According to transition-state theory on ωB97M-V//r2SCAN+rVV10, the reaction O-H* + Hf(NO3)4 → O-Hf(NO3)3* + HNO3 at a full inhibitor layer of acetic acid (bound by AcOH + OH* → C2H3O2* + H2O; 3.4 per nm²), less one molecule per cell, on a-SiO<sub>2</sub> (4.1 OH/nm²) (1.45 nm² periodic slab, gas held at 10 Pa) (remark: not checked against measurements; one patch of a glass that a learned potential made; the slab has a lower form; with estimated vibrations) has an Arrhenius activation energy of the reaction from the adsorbed state at 250 °C of 0.90 eV, a log10 of the surface reaction rate constant relative to the adsorbed state, k in s⁻¹, T = 250 °C of 4.4, a log10 of the reverse rate constant in s⁻¹ at 250 °C of 12.4, a −k<sub>B</sub> d ln k<sub>des</sub>/d(1/T) of the gaseous product at 250 °C of 0.55 eV, a 250 °C desorption rate constant of the gaseous product, as log10(k/s⁻¹) of 12.7 and a log10 of the reactive sticking coefficient at 250 °C of -1.4.